Computed values

hexagonal ScH2Cl(11-20) surface (P6/mmm, no. 191), 7.1-Å-thick slab
functional: PBE
electron affinity χ: 4.3 eV

rhombohedral CsRbI2(11-20) surface (R-3m, no. 166), 13.5-Å-thick slab
functional: PBE+D4
electron affinity χ: 1.8 eV

trigonal HgCd2ZnO4(11-20) surface (P3m1, no. 156), 5.2-Å-thick slab
functional: vdW-DF2
electron affinity χ: 4.8 eV

tetragonal NaS2(110) surface (I-42d, no. 122), 6.9-Å-thick slab
functional: HSE06@PBE
electron affinity χ: 2.9 eV

GaAlN2 (Cm), (010) surface, 6.3 Å film
functional: PBEsol
electron affinity χ: 3.6 eV

monoclinic Mo2S3Se (Cm, no. 8), 2D sheet, 1L nanosheet
functional: rev-vdW-DF2
remark: doubtful
electron affinity χ: 4.1 eV

hexagonal KSn2AsBr2(11-20) surface (P-6m2, no. 187), 4.2-Å-thick slab
functional: PBE
electron affinity χ: 3.2 eV

orthorhombic SnGe(010) surface (Imm2, no. 44), 7.2 Å thick hydrogen-passivated film
functional: PBE
electron affinity χ: 4.5 eV

gamma-Y2Si2O7(010) surface, 16.2-Å-thick slab
functional: LDA
electron affinity χ: 2.7 eV

Sb2S3, sheet, under -0.5% of biaxial strain in its plane
functional: LDA
electron affinity χ: 5.3 eV

diamond-cubic Ge(111) surface (Fd-3m, no. 227), 6.6 Å thick hydrogen-passivated film
functional: r²SCAN
electron affinity χ: 3.8 eV

zinc-blende AlP(110) surface (F-43m, no. 216), 11.6-Å-thick slab
functional: revPBE+D3(BJ)
electron affinity χ: 4.5 eV

SiGe3H, 2D sheet, H → F in the outermost H layer
functional: HSE06
electron affinity χ: 6.6 eV

monoclinic HfTiO4(100) surface (C2/m, no. 12), 6.0-Å-thick slab
functional: r²SCAN
electron affinity χ: 3.9 eV

trigonal WSTe (P-3m1, no. 164), 2D sheet, 3-layer stack
functional: PBE+D3(BJ)
remark: doubtful
electron affinity χ: 4.6 eV

trigonal MgCdZn2S4(11-20) surface (P3m1, no. 156), 7.8-Å-thick slab
functional: PBE
electron affinity χ: 3.4 eV

monoclinic In3PAsSb(010) surface (Cm, no. 8), 4.4-Å-thick slab
functional: WC
electron affinity χ: 3.4 eV

rutile-type SiO2(110) surface, 6.0-Å-thick slab
functional: HSE06@PBE
electron affinity χ: 3.4 eV
observed: SiO2 (phase not stated): electron affinity = 0.9 eV

orthorhombic HfSnS4(110) surface (Imma, no. 74), 7.8-Å-thick slab
functional: PBE0@PBE
electron affinity χ: 4.6 eV

ZrTiO4 (I-4m2), (100) surface, 3.9 Å film
functional: PBE
electron affinity χ: 3.6 eV

Al4P3N, 2D sheet
functional: RPBE
electron affinity χ: 3.9 eV

orthorhombic Sc2InN3(001) surface (Immm, no. 71), 19.4-Å-thick slab
functional: LDA
electron affinity χ: 3.2 eV

trigonal Ge2SbInS5 (P3m1, no. 156), 2D sheet, 1L nanosheet
functional: HSE06@PBE
remark: doubtful
electron affinity χ: 4.6 eV

monoclinic HfO2 (P21/c), (010) surface, 7.8 Å film
functional: PBE0@PBE
electron affinity χ: 1.3 eV
observed: HfO2 (phase not stated): electron affinity = 2.5 eV

rhombohedral Pb2SSe(11-20) surface (R-3m, no. 166), 4.2-Å-thick slab
functional: PBEsol
electron affinity χ: 3.2 eV

orthorhombic B3SbAs2(010) surface (Imm2, no. 44), 20.9-Å-thick slab
functional: HSEsol
electron affinity χ: 4.6 eV

HfZrO4 (Pmmn), (010) surface, 3.6 Å film
functional: HSE06@PBE
electron affinity χ: 1.8 eV

wurtzite AlN (P63mc), (10-10) surface, 16.2 Å film
functional: PBE
electron affinity χ: 2.9 eV
observed: AlN (P63mc): electron affinity = 1.9 eV

wurtzite H4NF(10-10) surface, 3.8-Å-thick slab
functional: r2SCAN+D3(BJ)
electron affinity χ: 0.5 eV

orthorhombic Ga3PAs2(010) surface (Imm2, no. 44), 6.0-Å-thick slab
functional: r²SCAN
electron affinity χ: 4.8 eV

orthorhombic YScInN3(010) surface (Imm2, no. 44), 4.7-Å-thick slab
functional: HSE03
electron affinity χ: 2.0 eV

rhombohedral Al2PAs(11-20) surface (R3m, no. 160), 15.8-Å-thick slab
functional: LDA
electron affinity χ: 4.7 eV